{"formula": "Sc3RhGaAl2SnGe", "sg": "Ima2", "xc": "PET-MAD-S 1.6 (machine-learned potential)", "bulk modulus [GPa]": 93}
{"formula": "Nb₂WV₂", "sg": "R-3m", "xc": "HSE06", "bulk modulus [GPa]": 211}
{"formula": "RhBaO₆Br", "sg": "P312", "xc": "PBEsol", "bulk modulus [GPa]": 95}
{"formula": "Be₂PN₃", "sg": "Cmc2₁", "xc": "PET-OMat-S (machine-learned potential)", "bulk modulus [GPa]": 216}
{"formula": "PuAl3", "sg": "Pm-3m", "xc": "PBEsol", "remark": "not the ground state", "bulk modulus [GPa]": 85}
{"formula": "Ca8Pd", "sg": "Fm-3m", "xc": "PET-OMat-S (machine-learned potential)", "bulk modulus [GPa]": 19}
{"formula": "USbTe", "sg": "I4/mmm", "xc": "PET-OMat-S (machine-learned potential)", "bulk modulus [GPa]": 60}
{"formula": "Al₅Cu₂Ti", "sg": "I4/mmm", "xc": "HSE06", "bulk modulus [GPa]": 118}
{"formula": "Mg3ZnSTe3", "sg": "R3m", "xc": "PET-OMat-S (machine-learned potential)", "bulk modulus [GPa]": 39}
{"formula": "ZnCdMgSe₃", "sg": "Imm2", "xc": "PBEsol", "bulk modulus [GPa]": 55}
{"formula": "GaSc₂YN₄", "sg": "Pmmm", "xc": "PET-OMat-S (machine-learned potential)", "bulk modulus [GPa]": 178}
{"formula": "Ga₂Zn₂S₂Se₃", "sg": "P-3m1", "xc": "PET-MAD-S 1.6+D3(BJ) (machine-learned potential)", "bulk modulus [GPa]": 45}
{"formula": "Sc3SnN2", "sg": "P63/mmc", "xc": "HSE06", "bulk modulus [GPa]": 142}
{"formula": "CuMo₂Ti₃", "sg": "P4/mmm", "xc": "r2SCAN", "bulk modulus [GPa]": 158}
{"formula": "Ni₄FeCu", "sg": "Pmmm", "xc": "MACE-MPA-0 (machine-learned potential)", "bulk modulus [GPa]": 179}
{"formula": "Cd₂Zn₂S₂SeTe", "sg": "Amm2", "xc": "PET-OMat-S (machine-learned potential)", "bulk modulus [GPa]": 50}
{"formula": "Pt2Ni3Pb4", "sg": "P3m1", "case": "on the lattice of Pt2Ni3Sn4", "xc": "r2SCAN", "bulk modulus [GPa]": 175}
{"formula": "HgKCl₃", "sg": "Pm-3m", "xc": "PET-MAD-S 1.6 (machine-learned potential)", "bulk modulus [GPa]": 33}
{"formula": "TiHfAsB", "sg": "P6₃mc", "case": "at the lattice parameters of HfTiAsP", "xc": "r2SCAN", "bulk modulus [GPa]": 92}
{"formula": "Zn₂CdS₂Se", "sg": "R3m", "xc": "PET-OMAD-S (machine-learned potential)", "bulk modulus [GPa]": 64}
{"formula": "PtRe₃S₄Te₄", "sg": "R3m", "xc": "MACE-MPA-0 (machine-learned potential)", "bulk modulus [GPa]": 44}
{"formula": "AlNiSc₂O₆", "sg": "R3", "xc": "SevenNet-l3i5 (machine-learned potential)", "bulk modulus [GPa]": 144}
{"formula": "Y3ZrO", "sg": "Pm-3m", "xc": "SevenNet-l3i5 (machine-learned potential)", "bulk modulus [GPa]": 88}
{"formula": "Al₄NiRh₂", "sg": "R-3m", "xc": "HSE06", "bulk modulus [GPa]": 167}
{"formula": "Al₂SSeTe", "sg": "Cm", "xc": "vdW-DF2", "bulk modulus [GPa]": 28}
{"formula": "Rh3Cd2In", "sg": "P4/mmm", "xc": "PBEsol", "bulk modulus [GPa]": 167}
{"formula": "La3Cu4Si4", "sg": "I-43m", "xc": "SevenNet-l3i5 (machine-learned potential)", "bulk modulus [GPa]": 78}
{"formula": "In₃P₂Sb", "sg": "I4/mmm", "xc": "PBEsol", "bulk modulus [GPa]": 71}
{"formula": "NbAlCa₂O₆", "sg": "Fm-3m", "xc": "r2SCAN", "bulk modulus [GPa]": 192}
{"formula": "AgNi₂S₄", "sg": "Fd-3m", "xc": "SevenNet-0 (machine-learned potential)", "bulk modulus [GPa]": 95}
{"formula": "Ga₄Mn₃PdY₂", "sg": "P-4m2", "xc": "r2SCAN", "bulk modulus [GPa]": 87}
{"formula": "ordered InP₀.₅As₀.₅", "sg": "Pm", "xc": "PET-MAD-S 1.6 (machine-learned potential)", "bulk modulus [GPa]": 60}